Calculated properties

- gaseous silicon tetrachloride (SiCl4), Cl atom (bonded to Si; one of 4 alike), isolated molecule: all-electron r2SCAN ΔSCF on r2SCAN+rVV10 geometries core-level Cl 2p3/2 binding-energy shift (relative to Cl bonded to H in gaseous HCl) -0.64 eV
- Si0.5Ge0.5(100) with OH and H coadsorbed at the Si and Ge sites, respectively, of every dimer, on alternate sides of the row, Cl atom (in Cl3Si; bonded to Si; one of 3 alike) of reacted SiHCl3 (split into Cl3HOSi (with OH from the slab, with no bond to the surface) and H (on Si)), adsorbed at a surface density of 0.82 × 10¹⁴ per cm²: HSE06 ΔSCF on r2SCAN+rVV10 geometries (remark: not checked against measurements; one random arrangement of the alloy; other products may be lower) core-level Cl 2p3/2 binding-energy shift (relative to Cl bonded to Si in gaseous SiHCl3) -1.64 eV
- monoclinic HfO2(-111) hydroxylated to 2.3 bridged and 2.3 terminal OH groups/nm², Cl atom (bonded to Nb, and to Hf of the surface; Cl-Nb 2.51 Å, Cl-surface Hf 2.61 Å) of intact adsorbed NbCl5, adsorbed at a surface density of 0.76 × 10¹⁴ per cm²: HSE06 ΔSCF on r2SCAN+rVV10 geometries (remark: not checked against measurements; a bond of the surface opens) core-level Cl 2p3/2 binding-energy shift (relative to Cl bonded to Nb in gaseous NbCl5, a mean over 5 such atoms) -1.75 eV
- α-cristobalite SiO2(101) with 4.9 single silanols per nm², Cl atom (in Cl3HOTa; bonded to Ta; Cl-Ta 2.38 Å; one of 2 alike) of the adsorbed product of the step O-TaCl4* + H2O → O-TaCl3(OH)* + HCl (earlier: TaCl5 binds at O-H and loses Cl as HCl), coverage 0.61 per nm²: HSE06 ΔSCF on r2SCAN+rVV10 geometries (remark: not checked against measurements; the product may have lower forms) core-level Cl 2p3/2 binding-energy shift (relative to Cl bonded to Ta in gaseous TaCl5, a mean over 5 such atoms) -1.19 eV
- bare Mo(110), Cl atom (bonded to 3 Mo of the surface; one of 3 alike) of reacted SiMeCl3 (split into CH3Si (on Mo) and 3 × Cl (on Mo)), coverage 0.89 per nm²: PBEsol ΔSCF on r2SCAN+rVV10 geometries (remark: not checked against measurements; other products may be lower) core-level Cl 2p3/2 binding-energy shift (relative to Cl bonded to Si in gaseous SiMeCl3, after adding the adsorbate-free surface's work function) -1.99 eV
- half-monolayer (2×1) phase of O in triply coordinated sites on W(110), Cl atom (in Cl3Hf; bonded to Hf, and to 2 W of the surface) of the adsorbed product of the step HfCl4 → HfCl3* + Cl*, adsorbed at a surface density of 0.88 × 10¹⁴ per cm²: PBEsol ΔSCF on r2SCAN+rVV10 geometries (remark: not checked against measurements; the product may have lower forms) core-level Cl 2p3/2 binding-energy shift (relative to Cl bonded to Hf in gaseous HfCl4, after adding the adsorbate-free surface's work function) -1.99 eV
- bare Ta(110), Cl atom (in Cl4W; bonded to W, and to 3 Ta of the surface; one of 4 alike) of the adsorbed product of the step WCl5 → WCl4* + Cl*, coverage 0.81 per nm²: RPBE ΔSCF on r2SCAN+rVV10 geometries (remark: not checked against measurements; the product may have lower forms) core-level Cl 2p3/2 binding-energy shift (relative to Cl bonded to H in gaseous HCl, after adding the adsorbate-free surface's work function) -2.52 eV
- clean (111) surface of copper, Cl atom (bonded to W, and to Cu of the surface; one of 2 alike) of intact adsorbed WCl5, adsorbed at a surface density of 1.14 × 10¹⁴ per cm²: r2SCAN ΔSCF on r2SCAN+rVV10 geometries (remark: not checked against measurements; may be in another magnetic state) core-level Cl 2p3/2 binding-energy shift (relative to Cl bonded to H in gaseous HCl, after adding the adsorbate-free surface's work function) -4.79 eV, initial-state part of the Cl 2p3/2 shift (relative to Cl bonded to H in gaseous HCl, after adding the adsorbate-free surface's work function) 0.52 eV, final-state (screening) part of the Cl 2p3/2 shift (relative to Cl bonded to H in gaseous HCl, after adding the adsorbate-free surface's work function) -5.31 eV
- pristine bixbyite-type In2O3(111), Cl atom (in Cl3Si; bonded to Si; Cl-Si 2.01 Å; one of 2 alike) of reacted SiCl4 (split into Cl3Si (on O) and Cl (on In)), adsorbed at a surface density of 0.56 × 10¹⁴ per cm²: HSE06 ΔSCF on r2SCAN+rVV10 geometries (remark: not checked against measurements; other products may be lower) core-level Cl 2p3/2 binding-energy shift (relative to Cl bonded to Si in gaseous SiCl4) -1.01 eV
- bare β-Ga2O3(010), Cl atom (bonded to 2 Ga of the surface) of reacted TaCl5 (split into Cl4Ta (on Ga and O) and Cl (on Ga)), coverage 0.73 per nm²: r2SCAN ΔSCF on r2SCAN+rVV10 geometries (remark: not checked against measurements; the surface is metastable, as it has a lower form; other products may be lower) core-level Cl 2p3/2 binding-energy shift (relative to Cl bonded to Ta in gaseous TaCl5, a mean over 5 such atoms) -0.45 eV, initial-state part of the Cl 2p3/2 shift (relative to Cl bonded to Ta in gaseous TaCl5, a mean over 5 such atoms) 0.49 eV, final-state (screening) part of the Cl 2p3/2 shift (relative to Cl bonded to Ta in gaseous TaCl5, a mean over 5 such atoms) -0.94 eV
- hydroxylated rutile SnO2(110), with 4.7 terminal OH and 4.7 bridging OH per nm², Cl atom (in Cl5Si2; bonded to Si; one of 5 alike) of the adsorbed product of the step O-H* + Si2Cl6 → O-Si(SiCl3)Cl2* + HCl (SiCl3 = trichlorosilyl), coverage 0.78 per nm²: r2SCAN ΔSCF on r2SCAN+rVV10 geometries (remark: not checked against measurements; the product may have lower forms) core-level Cl 2p3/2 binding-energy shift (relative to Cl bonded to Si in gaseous Si2Cl6) -1.20 eV, initial-state part of the Cl 2p3/2 shift (relative to Cl bonded to Si in gaseous Si2Cl6) -0.36 eV, final-state (screening) part of the Cl 2p3/2 shift (relative to Cl bonded to Si in gaseous Si2Cl6) -0.84 eV
- hydroxylated (0001) slab of wurtzite ZnO (bridging OH: 5.6 nm⁻²), Cl atom (bonded to 2 Zn of the surface) of reacted Cl2 (split into Cl (on Zn) and Cl (on O and Zn)), adsorbed at a surface density of 0.92 × 10¹⁴ per cm²: PBEsol ΔSCF on r2SCAN+rVV10 geometries (remark: not checked against measurements; the slab has an unscreened polarization field; other products may be lower) core-level Cl 2p3/2 binding-energy shift (relative to Cl bonded to Cl in gaseous Cl2) -6.36 eV
- (0001)-oriented hexagonal La2O3 with a hydroxylated surface carrying 10.0 OH sites per nm², Cl atom (in Cl3Zr; bonded to Zr) of the adsorbed product of the step O-H* + ZrCl4 → O-ZrCl3* + HCl, adsorbed at a surface density of 0.83 × 10¹⁴ per cm²: PBEsol ΔSCF on r2SCAN+rVV10 geometries (remark: not checked against measurements; one of several forms of this termination; the surface is metastable, as it has a lower form; the product may have lower forms; a little less sure, as it converged slowly) core-level Cl 2p3/2 binding-energy shift (relative to Cl bonded to Zr in gaseous ZrCl4) -4.08 eV
- pristine (0001) facet of α-phase Al2O3, Cl atom (bonded to Al of the surface) of reacted SiMe2Cl2 (split into C2H6ClSi (on O) and Cl (on Al)), adsorbed at a surface density of 0.73 × 10¹⁴ per cm²: r2SCAN ΔSCF on r2SCAN+rVV10 geometries (remark: not checked against measurements; other products may be lower) core-level Cl 2p3/2 binding-energy shift (relative to Cl bonded to Si in gaseous SiMe2Cl2) -2.78 eV, initial-state part of the Cl 2p3/2 shift (relative to Cl bonded to Si in gaseous SiMe2Cl2) -2.00 eV, final-state (screening) part of the Cl 2p3/2 shift (relative to Cl bonded to Si in gaseous SiMe2Cl2) -0.78 eV
- bare Rh(111), Cl atom (bonded to Mo, and to 2 Rh of the surface; one of 2 alike) of intact adsorbed MoOCl4, coverage 1.01 per nm²: RPBE ΔSCF on r2SCAN+rVV10 geometries (remark: not checked against measurements; at best metastable, as a reacted form is lower) core-level Cl 2p3/2 binding-energy shift (relative to Cl bonded to Mo in gaseous MoOCl4, after adding the adsorbate-free surface's work function) -1.79 eV
- clean (111) surface of iridium, Cl atom (bonded to Ta, and to Ir of the surface; one of 4 alike) of intact adsorbed TaCl5, adsorbed at a surface density of 0.98 × 10¹⁴ per cm²: RPBE ΔSCF on r2SCAN+rVV10 geometries (remark: not checked against measurements) core-level Cl 2p3/2 binding-energy shift (relative to Cl bonded to Ta in gaseous TaCl5, a mean over 5 such atoms, after adding the adsorbate-free surface's work function) -2.19 eV
- clean (0001) surface of cobalt, Cl atom (bonded to Ta, and to Co of the surface; one of 2 alike) of intact adsorbed TaCl5, adsorbed at a surface density of 1.19 × 10¹⁴ per cm²: r2SCAN ΔSCF on r2SCAN+rVV10 geometries (remark: not checked against measurements) core-level Cl 2p3/2 binding-energy shift (relative to Cl bonded to Ta in gaseous TaCl5, a mean over 5 such atoms, after adding the adsorbate-free surface's work function) -2.18 eV, initial-state part of the Cl 2p3/2 shift (relative to Cl bonded to Ta in gaseous TaCl5, a mean over 5 such atoms, after adding the adsorbate-free surface's work function) 0.34 eV, final-state (screening) part of the Cl 2p3/2 shift (relative to Cl bonded to Ta in gaseous TaCl5, a mean over 5 such atoms, after adding the adsorbate-free surface's work function) -2.52 eV
- Si(110), with one H on each top Si atom, Cl atom (bonded to Si of the surface; one of 2 alike) of reacted Cl2 (split into 2 × Cl (on Si)), coverage 0.80 per nm²: HSE06 ΔSCF on r2SCAN+rVV10 geometries (remark: not checked against measurements; other products may be lower) core-level Cl 2p3/2 binding-energy shift (relative to Cl bonded to Cl in gaseous Cl2) -3.99 eV
- clean TiN(100) surface, Cl atom (bonded to Ta, and to Ti of the surface; one of 4 alike) of intact adsorbed TaCl5, adsorbed at a surface density of 0.86 × 10¹⁴ per cm²: RPBE ΔSCF on r2SCAN+rVV10 geometries (remark: not checked against measurements) core-level Cl 2p3/2 binding-energy shift (relative to Cl bonded to Ta in gaseous TaCl5, a mean over 5 such atoms, after adding the adsorbate-free surface's work function) -3.95 eV
- clean (111) surface of nickel, Cl atom (in Cl4Mo; bonded to Mo, and to Ni of the surface; one of 2 alike) of the adsorbed product of the step MoCl5 → MoCl4* + Cl*, adsorbed at a surface density of 1.20 × 10¹⁴ per cm²: RPBE ΔSCF on r2SCAN+rVV10 geometries (remark: not checked against measurements; the product may have lower forms) core-level Cl 2p3/2 binding-energy shift (relative to Cl bonded to H in gaseous HCl, after adding the adsorbate-free surface's work function) -4.10 eV
- amorphous Si3N4 slab with 4.3 F/nm² and 4.3 NH/nm² on its surface, Cl atom (bonded to Al; accepting an H bond from N) of intact adsorbed AlMe2Cl, adsorbed at a surface density of 0.86 × 10¹⁴ per cm²: HSE06 ΔSCF on r2SCAN+rVV10 geometries (remark: not checked against measurements; one small patch, and a learned potential made the glass; the surface is metastable, as it has a lower form) core-level Cl 2p3/2 binding-energy shift (relative to Cl bonded to Al in gaseous AlMe2Cl) -2.08 eV
- clean (111) surface of aluminum, Cl atom (bonded to Al of the surface) of the adsorbed product of the step BCl3 → BCl2* + Cl*, adsorbed at a surface density of 0.91 × 10¹⁴ per cm²: PBEsol ΔSCF on r2SCAN+rVV10 geometries (remark: not checked against measurements; the product may have lower forms) core-level Cl 2p3/2 binding-energy shift (relative to Cl bonded to B in gaseous BCl3, after adding the adsorbate-free surface's work function) -4.61 eV
- bare CoSi2(111), ending in a Si-Co-Si trilayer, Cl atom (bonded to Mo, and to Si of the surface; one of 2 alike) of intact adsorbed MoCl5, coverage 0.91 per nm²: RPBE ΔSCF on r2SCAN+rVV10 geometries (remark: not checked against measurements; at best metastable, as a reacted form is lower) core-level Cl 2p3/2 binding-energy shift (relative to Cl bonded to H in gaseous HCl, after adding the adsorbate-free surface's work function) -3.40 eV